Computed values

a-InGaZnO (In:Ga:Zn = 1:4:1), Ga atom (bonded to 4 O; to 5 O without the defect; 2.40 Å from the defect) at an O vacancy (charge 0; the missing O was bonded to 3 Ga and 1 Zn; nearest metals Ga at 1.4 Å, Ga at 1.8 Å, Ga at 2.4 Å, Zn at 2.5 Å and Ga at 3.7 Å) by r2SCAN (remark: such values missed their lab check; a learned potential made the glass) => ⁷¹Ga quadrupolar coupling constant C_Q -15.8 MHz, asymmetry parameter η of the electric field gradient tensor 0.86
gallium zinc oxide (amorphous, 5 Ga per 1 Zn), Ga atom (bonded to 5 O; 3.86 Å from the defect) at an O vacancy (charge 0; the missing O was bonded to 2 Ga and 1 Zn; nearest metals Ga at 1.3 Å, Zn at 1.8 Å, Ga at 2.4 Å, Ga at 2.9 Å and Zn at 3.5 Å) by HSE06 on r²SCAN geometries (remark: such values missed their lab check; a learned potential made the glass) => ⁷¹Ga quadrupolar coupling constant C_Q 10.2 MHz
non-crystalline Ga2O3, Ga atom (bonded to 5 O; 3.32 Å from the defect) at an O vacancy (charge 0; the missing O was bonded to 3 Ga; nearest metals Ga at 2.1 Å, Ga at 2.1 Å, Ga at 2.3 Å, Ga at 3.0 Å and Ga at 3.2 Å) by r2SCAN (remark: such values missed their lab check; a learned potential made the glass) => ⁷¹Ga quadrupolar coupling constant C_Q 17.3 MHz, asymmetry parameter η of the electric field gradient tensor 0.49
a-InGaZnO (In:Ga:Zn = 2:3:1), Ga atom (bonded to 5 O; to 6 O without the defect; 2.70 Å from the defect) at interstitial H (charge -1; as a hydroxyl; nearest metals Ga at 2.4 Å, Ga at 2.5 Å, In at 2.6 Å, Ga at 2.7 Å and In at 2.9 Å) by HSE06 on r²SCAN geometries (remark: such values missed their lab check; a learned potential made the glass; it may ionize in a larger cell; metals trap two of the electrons, and in HSE06 such forms are almost never as stable as charge +1) => ⁷¹Ga quadrupolar coupling constant C_Q 24.3 MHz
indium gallium oxide (amorphous, 1 In per 5 Ga), Ga atom (bonded to 4 O; 2.27 Å from the defect) at interstitial H (charge -1; as H on metal; nearest metals Ga at 1.5 Å, Ga at 2.3 Å, Ga at 2.9 Å, Ga at 3.3 Å and In at 3.4 Å) by HSE06 on r²SCAN geometries (remark: such values missed their lab check; a learned potential made the glass; usually not the lowest form at this charge) => ⁷¹Ga quadrupolar coupling constant C_Q -20.4 MHz
amorphous In-Ga oxide (In:Ga = 1:2), Ga atom (with a share of the trapped electrons; neighbours O at 1.88, 1.88 and 1.89 Å; nearest metal In at 2.61 Å; 3.06 Å from the defect) at interstitial H (charge -1; as a hydroxyl; nearest metals Ga at 2.3 Å, In at 2.5 Å, In at 2.5 Å, In at 2.8 Å and Ga at 3.1 Å) by HSE06 on r²SCAN geometries (remark: such values missed their lab check; a learned potential made the glass; metals trap two of the electrons, and in HSE06 such forms are almost never as stable as charge +1; includes a lasting rearrangement of the glass) => ⁷¹Ga quadrupolar coupling constant C_Q 28.5 MHz, asymmetry parameter η of the electric field gradient tensor 0.36
amorphous InGaZnO4 of low density (5.24 g/cm³), Ga atom (bonded to 4 O; 3.99 Å from the defect) at an O vacancy with one H 2.8 Å away (charge -1; as H on metal; the missing O was bonded to 2 Ga and 2 Zn; the metals nearest to the vacant site are Ga at 1.5 Å, Ga at 1.6 Å, Zn at 2.5 Å, Zn at 2.8 Å and Ga at 3.6 Å) by LAK on r²SCAN geometries (remark: such values missed their lab check; a learned potential made the glass; metals trap two of the electrons, and in HSE06 such forms are almost never as stable as charge +1) => ⁷¹Ga quadrupolar coupling constant C_Q 20.3 MHz
gallium zinc oxide (amorphous, 1 Ga per 1 Zn), Ga atom (bonded to 4 O; 3.64 Å from the defect) at an O vacancy (charge +2; the missing O was bonded to 2 Ga and 1 Zn; nearest metals Zn at 1.5 Å, Ga at 2.1 Å, Ga at 2.9 Å, Zn at 3.1 Å and Ga at 3.3 Å) by HSE06 on r²SCAN geometries (remark: such values missed their lab check; a learned potential made the glass; includes a lasting rearrangement of the glass) => ⁷¹Ga quadrupolar coupling constant C_Q -17.6 MHz
a-InGaZnO (In:Ga:Zn = 1:3:6), Ga atom (bonded to 4 O at 1.81 to 1.90 Å), defect-free, melt-quenched sample 7 by HSE06 on r²SCAN geometries (remark: such values missed their lab check; a learned potential made the glass; the sign means little, as η is near 1) => ⁷¹Ga quadrupolar coupling constant C_Q -12.9 MHz
gallium zinc oxide (amorphous, 2 Ga per 1 Zn), Ga atom (bonded to 4 O; 3.82 Å from the defect) at interstitial H (charge +1; as a hydroxyl; nearest metals Zn at 2.4 Å, Zn at 2.5 Å, Ga at 2.6 Å, Zn at 2.7 Å and Ga at 3.0 Å) by LAK on r²SCAN geometries (remark: such values missed their lab check; a learned potential made the glass; includes a lasting rearrangement of the glass) => ⁷¹Ga quadrupolar coupling constant C_Q -12.9 MHz
a-InGaZnO (In:Ga:Zn = 1:3:2), Ga atom (bonded to 4 O; 2.67 Å from the defect) at interstitial H (charge +1; as a hydroxyl; nearest metals Ga at 2.4 Å, Zn at 2.6 Å, Ga at 2.7 Å, Ga at 2.9 Å and Zn at 3.0 Å) by r2SCAN (remark: such values missed their lab check; a learned potential made the glass) => ⁷¹Ga quadrupolar coupling constant C_Q 16.1 MHz, asymmetry parameter η of the electric field gradient tensor 0.08
amorphous In-Ga-Zn oxide (In:Ga:Zn = 1:2:1), Ga atom (bonded to 5 O; 3.71 Å from the defect) at an O vacancy holding one H (charge +1; as H on metal; the missing O was bonded to 1 In and 2 Zn; nearest metals Zn at 1.9 Å, In at 1.9 Å, Zn at 1.9 Å, Ga at 3.5 Å and Ga at 3.7 Å) by LAK on r²SCAN geometries (remark: such values missed their lab check; a learned potential made the glass; includes a lasting rearrangement of the glass) => ⁷¹Ga quadrupolar coupling constant C_Q 16.4 MHz